## Ge2 Pt7 Sc1 (space group I4/mmm, no. 139)
r²SCAN results
shear modulus μ: 69 GPa
tensile modulus: 186 GPa

## Mg2NbN3 (space group C2/c)
HSE results
calculated electronic band gap: 1.96 eV

## RuRh2 (space group I4/mmm)
r²SCAN results
cell volume per atom: 13.7 Å3/atom

## Cu2 Li1 P1 S4 (space group I-42m, no. 121)
HSE results
magnetization M: 0.00 Bohr magnetons per atom

## P2 Sc3 Te1 (space group P6_3/mmc, no. 194)
r²SCAN results
second-highest principal plasma energy divided by the highest: 1
flat-surface solar absorptance: 59 %
visible light transmittance of a film 10 nm thick: 43 %
negative of the ratio of the real to the imaginary part of the permittivity at 633 nm: 0.00
R(633 nm): 31 %
633 nm reflectivity contrast between light polarizations: 12 points

## Ba2 Hg1 I2 O2 (space group C2/m, no. 12)
HSEsol results
static dielectric constant: 9.8

## Sr2Ti6O11N2 (space group Cm)
r2SCANh results
calculated smallest valence-to-conduction band separation at the same k-point: 2.97 eV
calculated electronic band gap E_g with SOC included: 2.97 eV
crystallographic density D_x: 4.28 g cm⁻³
energy above the lowest-energy combination of other phases: 36 meV/atom

## FeGe2 (space group I4/mcm), (112) surface
r²SCAN results
work function Φ: 4.33 eV

## Hf2Ni (space group I4/mcm), (112) surface, no spin
r²SCAN results
γ_surf: 2.13 J m⁻²

## NiNbO3 (space group P-1)
r2SCAN+U results
remark: without scattering by spins
r2SCAN+U phonon thermal conductivity in the a direction at room temperature from Boltzmann transport theory: 10.42 W/(m K)
lattice contribution to the thermal conductivity along b at room temperature (Peierls–Boltzmann equation, r2SCAN with a Hubbard U correction): 9.56 W/(m K)
lattice thermal conductivity along the c axis at room temperature (BTE, r2SCAN+U): 10.28 W/(m K)
lattice thermal conductivity along the most conductive direction at room temperature (BTE, r2SCAN+U): 10.44 W/(m K)
κ_l,avg (300 K, isotopically pure, BTE, r²SCAN+U): 9.94 W/(m K)

## cesium tetraperoxotantalate (space group I-42m, no. 121)
r²SCAN results
lattice thermal conductivity along the most conductive direction at room temperature (BTE, r2SCAN): 0.74 W/(m K)

## S1 Se3 Zn4 (space group R3m, no. 160)
r2SCAN+rVV10 results
crystallographic density D_x: 5.09 g cm⁻³
energy above the lowest-energy combination of other phases: 9 meV/atom
atomisation energy per atom: 3.09 eV atom⁻¹